First-principles data

| Compound | Symmetry | Case | Functional | Remark | Result | experiment |
|---|---|---|---|---|---|---|
| hexagonal Hf₆TlB₈Bi₃ | P6̄m2 | - | r²SCAN+rVV10 | - | calculated density 12.22 g cm⁻³; energy relative to competing phases 92 meV atom⁻¹; crystal binding energy relative to isolated atoms 6.29 eV atom⁻¹; DOS at EF 0.22 per eV per atom | - |
| spinel manganese ferrite | - | - | r²SCAN+U | - | net spin moment 0.71 μ_B/atom | saturation moment per atom = 0.65 μB (spinel) |
| U5Ge3 | I4/mcm | no spin | r2SCAN | - | calculated density 14.07 g cm⁻³; crystal binding energy relative to isolated atoms 4.98 eV atom⁻¹; DOS at EF 1.96 per eV per atom | - |
| tetragonal CoLuSi | P4/nmm | - | r2SCAN | - | modulus of rigidity (G) 76 GPa; E 184 GPa | - |
| cubic Ga₅NaO₈ | P4₃32 | - | HSE06 | - | calculated bandgap 4.38 eV | - |
| cubic TaLi₃Se₄ | I4̄3m | - | r²SCAN+rVV10 | - | net spin moment 0.00 μ_B/atom | - |
| orthorhombic TcMoCsO₇ | Cmc2₁ | - | r²SCAN+U+rVV10 | - | ΔEf -1.88 eV atom⁻¹ | - |
| monoclinic AgS₂ | C2/m | - | r²SCAN+rVV10 | - | volume 21.2 Å³ per atom | - |
| LaHfNbO6 | Pna21 | - | HSE06 | - | volume 13.3 Å³ per atom | - |
| Ba6Mo5O20(AsO4) | P-1 | (001) surface | r2SCAN | on (001), nearest to O | dissociative adsorption barrier of gas-phase CH₄ with the functional used in this calculation 0.08 eV; dissociation barrier of adsorbed CH₄ with the functional used in this calculation 0.22 eV; transition state energy ETS of CH₄ cleavage (this trial's XC functional) 0.08 eV | - |
| LaNi2Rh3 | P6/mmm | - | r2SCAN | - | average energy of a set of vacancies 1.95 eV | - |
| NaScSiO4 | Pnma | - | HSE06 | - | calculated bandgap 6.37 eV | - |
| monoclinic PtPd₂B | C2/c | - | r2SCAN | - | calculated density 13.03 g cm⁻³; energy relative to competing phases -30 meV atom⁻¹; crystal binding energy relative to isolated atoms 5.31 eV atom⁻¹; DOS at EF 0.26 per eV per atom | - |
| triclinic TaSc₂₃Se₂₄S₂₄ | P1 | - | r2SCAN | - | modulus of rigidity (G) 33 GPa; E 84 GPa | - |
| rhombohedral Bi₂CuSb₂ | R3̄m | (101̄4) facet | r²SCAN+D4 | - | WF 3.97 eV | - |
| TaAl2Ge | I4/mmm | - | r2SCAN | - | calculated density 8.12 g cm⁻³; energy relative to competing phases 151 meV atom⁻¹; crystal binding energy relative to isolated atoms 4.91 eV atom⁻¹; DOS at EF 0.34 per eV per atom | - |
| Sr7AuSc16Se32 | C2/m | - | HSEsol | - | net spin moment 0.00 μ_B/atom | - |
| triclinic Ca₂Ge₄O₉ | P1̄ | - | r2SCAN | - | modulus of rigidity (G) 31 GPa; E 78 GPa | - |
| rhombohedral Ta₄Zr₄Ca₂C₉ | R3̄m | - | r2SCAN | - | volume 13.4 Å³ per atom | - |
| InVO4 | Cmcm | neutral O vacancy, O-rich | r²SCAN+U | - | formation energy E_f 4.67 eV | - |
| trigonal MoTiMgO₆ | P3 | - | r2SCAN | - | net spin moment 0.00 μ_B/atom | - |
| rhombohedral PbGa₂₆GeAs₂₆ | R3m | - | r²SCANh | - | calculated density 5.43 g cm⁻³; energy relative to competing phases 23 meV atom⁻¹ | - |
| cubic LuHO (lutetium oxyhydride) | F4̄3m | - | r²SCAN+U, at the ground state's structure | - | Ce(III) 5d level depth below EC (est.) 0.98 eV | - |
| monoclinic Mo₆Sc₂CuBiO₂₄ | P2₁ | - | HSE06 | - | calculated minimum direct band gap 2.31 eV | - |